compound  case  method  remark  net areal density of Mo atoms added per cycle at 200 °C [atoms/nm²]  net areal density of Mo atoms added per cycle at 300 °C [atoms/nm²]  net areal density of Mo atoms added per cycle at 400 °C [atoms/nm²]
Mo(allyl)Cp(CO)2/O₂/NH₃ thermal ALD process for Mo on Mo(110)  doses: 10 Pa for 2 s then 100 Pa for 10 s then 100 Pa for 10 s, with 5 s purges  a mean-field microkinetic model on r2SCAN+rVV10//rev-vdW-DF2 (worse than guessing on published processes)  this model missed its lab check; the precursor already loosens a ligand as it lands; the model has no sink for the precursor's carbon, so any that stays limits growth; saturation is unsure, as dense layers rebuild the surface; self-limited growth, with solid MoO2 favoured  0.86  1.5  1.4